First-principles data

Compound; Space group; Theory; Elastic constant C44 [GPa]
VReB4; P-6m2; MACE-MPA-0 (machine-learned potential); 154.1